compound  space group  theory  theoretical E_g [eV]
GaGe  Cmc21  DFT-LDA  0.0